First-principles data

crystal, symmetry, case, theory, remark, directional harmonic mean hole mass ⟨1/m_h*⟩⁻¹ [m0]
ordered Cd0.5Zn0.5WO4, "P2, no. 3", +3% shear deformation between [001] and [010], PBEsol, doubtful, 1.077
ordered In0.5Ga0.5S0.5Se0.5, -, two-dimensional crystal, PBEsol, -, 0.275
defect chalcopyrite CdGa2Se4, I-4, "+4.5% biaxial strain in the (001) plane, other dimensions held", mBJ, -, 0.709
anatase-type tin dioxide, "I41/amd, no. 141", same cell size and shape as ZrO2, PBE, -, 5.260
Pb3As2O8, C2, -, r²SCAN, doubtful, 2.122
ordered In0.5Al0.5Sb, "Cm, no. 8", uniaxial strain ε = +2% along [001], PBE, -, 0.094
ordered Sn0.5GeSi1.5N4, "C2, no. 5", "ε_biax = +2% in the (001) plane, all other strains zero", WC, doubtful, 1.408
K2NaAsCl6, Fm-3m, at 2 GPa, PBE+rVV10L, -, 2.106